DFT results

According to ωB97M-V//r2SCAN+rVV10, the reaction RuCpEt(CO)2 → Ru(C5H5)Et(CO)* + CO (RuCpEt(CO)2 = dicarbonyl(cyclopentadienyl)(ethyl)ruthenium) at a full inhibitor layer of (dimethylamino)trimethylsilane (bound by SiMe3(NMe2) + H* → SiC3H9* + C2H7N; 2.8 per nm²), less one molecule per cell, on amorphous SiO2 film surface with an areal OH density of 4.1/nm² (lateral cell area: 1.45 nm²) (remark: not checked against measurements; one patch of a glass that a learned potential made; the slab has a lower form) has a transition-state energy (relative to the separated reactants) of 1.41 eV, an activation barrier (from the adsorbed state) of 2.18 eV, a shift of the transition-state energy by the inhibitor (inhibited less uninhibited surface, each at its best site) of 0.30 eV, a reaction energy (from the separated reactants to the adsorbed products) of 0.88 eV and a reaction energy (from the separated reactants to the separated products) of 1.14 eV.